First-principles data

crystal; symmetry; system; functional; remark; result
Pm-3m RuAl(100) on P3121 Te(10-10); -; -; r2SCAN+rVV10 with HSE06 band edges; this method failed a lab check: a barrier's change between two metals on one substrate; "Schottky barrier height for electrons 0.54 eV; Schottky barrier height for holes -0.13 eV"
LaPd5 on top of F-terminated diamond(110); -; -; r2SCAN; -; specific interface energy γi -3.70 J/m^2
monoclinic ScAl3N4(010) [wurtzite (11-20)] on top of tetragonal CuAlS2(101); -; -; r2SCAN+rVV10; -; "separation work 1.28 J/m^2; shortest distance across the interface 1.83 angstrom; interface dipole barrier -1.14 eV"
tetragonal SrO2(001) on top of tetragonal Ba2PbO4(001); -; -; r2SCAN+rVV10; -; "separation work 0.58 J/m^2; shortest distance across the interface 2.49 angstrom; interface dipole barrier 0.55 eV"
P-6m2 LiPd(0001) on Pnma YAlO3(001); -; -; r2SCAN+rVV10; this method failed a lab check: work of separation; separation work 1.60 J/m^2
tetragonal CoGa3(001) on top of hexagonal NbAu2(11-20); -; -; r2SCAN+rVV10; -; "separation work 3.23 J/m^2; shortest distance across the interface 2.51 angstrom; work function difference (film minus the substrate) -0.43 eV"
tetragonal TiAl(101) on top of orthorhombic AlInN2(010) [wurtzite (10-10)]; -; -; r2SCAN+rVV10; -; "shortest distance across the interface 1.86 angstrom; interface dipole barrier 0.23 eV"
largely disordered Ti3Cd deposited on a-HfO2, with 7 interfacial O atoms per nm²; -; -; r2SCAN; a learned potential made the glass; work function of the metal surface exposed by separating the interface 3.709 eV
Cd1 Hg1 Te2; P-4m2; -; r2SCAN; a coarse k-mesh leaves it low; optical dielectric constant 10.2
ML WS2–a-BeO interface; -; -; r2SCAN with hybrid band edges; "a learned potential made the glass; this method failed its lab check"; "CBO (insulator minus the semiconductor) 3.694 eV; VBO (barrier for holes from the semiconductor into the insulator) 2.551 eV"
cubic InP(110) on top of orthorhombic LaScO3(001); -; -; r2SCAN+rVV10; -; "separation work 1.27 J/m^2; shortest distance across the interface 2.15 angstrom; interface dipole barrier 1.28 eV"
Ti2Pd3 on ZnO(10-10); -; -; r2SCAN with HSE06 band edges; this method failed its lab check; "Schottky barrier height for electrons -0.21 eV; Schottky barrier height for holes 2.71 eV"
monoclinic Ir4Si5(100) on top of cubic TaC(100); -; -; r2SCAN+rVV10; -; "separation work 2.27 J/m^2; shortest distance across the interface 1.88 angstrom; work function difference (film minus the substrate) 1.14 eV"
crystalline Ru3Ag deposited on a-ZrO2; -; -; r2SCAN; "a learned potential made the glass; this method failed its lab check"; Φm,eff 4.531 eV
2D heterostructure WTe2/TiNBr; -; -; r2SCAN+rVV10; unreliable, as it has next to no gap; "adhesion energy 15.75 meV/Å²; van der Waals gap 3.659 angstrom; interfacial dipole step ΔV -1.181 eV"
cubic CdSe(100) on a tetragonal InGaSb2(001) [zincblende (100)] substrate, fit 4; -; -; HSE06; not checked against measurements; "Ev(film) - Ev(substrate) -1.26 eV; Ec(film) - Ec(substrate) 0.02 eV"
tetragonal Mo5Si3(100) on top of tetragonal Y2Ge2O7(001); -; -; r2SCAN+rVV10; -; shortest distance across the interface 1.80 angstrom
Pnma SrRuO3(100) on F-43m GaN(110); -; -; r2SCAN+rVV10; -; "shortest distance across the interface 1.86 angstrom; interface dipole barrier -0.30 eV"
GaN–a-Zr0.8La0.2O1.63N0.18 interface; -; -; r2SCAN; a learned potential made the glass; "gate dielectric density 5.471 g/cm^3; insulator's high-frequency relative permittivity ε∞ 4.767"
Ni(111) deposited on CeO2(111) (fluorite structure); -; -; r2SCAN+rVV10; this method failed a lab check: a work of adhesion's change between two substrates; "ideal work of separation (W_sep) 1.86 J/m^2; work of adhesion Wad (at most 2γ_metal) 1.86 J/m^2; wetting angle 104 deg"
rock-salt NbN(100) on top of orthorhombic perovskite BaTiO3(100); -; -; r2SCAN+rVV10; this method failed a lab check: work of separation; separation work 1.80 J/m^2
P6/mmm YSi2(11-20) on I-42d AgInS2(101); -; -; r2SCAN+rVV10 with HSE06 band edges; this method failed a lab check: a barrier's change between two metals on one substrate; "Schottky barrier height for electrons 0.00 eV; Schottky barrier height for holes 1.45 eV"
TaSi2 on top of Si(110), with segregated Cl; -; -; r2SCAN with HSE06 band edges; this method failed its lab check; "Schottky barrier height for electrons 0.33 eV; Schottky barrier height for holes 0.79 eV"
4H-SiC–a-Si0.8Zr0.2O2 interface; -; -; r2SCAN with hybrid band edges; "a learned potential made the glass; this method failed a lab check: barrier for electrons"; CBO (insulator minus the semiconductor) 2.703 eV
film of cubic Fe(100) on orthorhombic CoAsS(010); -; -; r2SCAN+rVV10 with HSE06 band edges; this method failed a lab check: a barrier's change between two metals on one substrate; "Schottky barrier height for electrons 0.68 eV; Schottky barrier height for holes 1.10 eV"
4H-SiC–a-B0.9Sc0.1O1.29N0.14 interface; -; -; r2SCAN with hybrid band edges; a learned potential made the glass; VBO (barrier for holes from the semiconductor into the insulator) 2.211 eV
interstitial H at the ZrB2(0001)/GaN(0001) interface; -; 0.71×10¹⁴ per cm²; r2SCAN; "the reference site may not be converged; an idealized interface; this method failed its lab check on Si and Ge"; "impurity segregation energy (interface minus bulk GaN) -2.68 eV; impurity segregation energy (interface minus bulk ZrB2) -1.89 eV"
ZrSi2 on GaN(000-1); -; -; r2SCAN with HSE06 band edges; this method failed its lab check; "Schottky barrier height for electrons 0.64 eV; Schottky barrier height for holes 2.51 eV"
bcc Cr(110) on top of cubic Laves phase YRh2(110); -; -; r2SCAN+rVV10; -; "separation work 3.87 J/m^2; shortest distance across the interface 2.32 angstrom; work function difference (film minus the substrate) 0.33 eV"
crystalline Nb3Al on amorphous ZrO2 with 2 O/nm² between them; -; -; r2SCAN with HSE06 band edges; "a learned potential made the glass; doubtful"; Schottky barrier height for holes 4.104 eV
tetragonal MgF2(110) on top of face-centered cubic Au(100); -; -; r2SCAN+rVV10; this method missed its lab check; out-of-plane static dielectric constant of the film 5.39
P-3m1 SrMg2N2(10-11) on P63mc CdS(11-20); -; -; r2SCAN+rVV10 with HSE06 band edges; -; "Ev(film) - Ev(substrate) 1.74 eV; Ec(film) - Ec(substrate) 2.49 eV"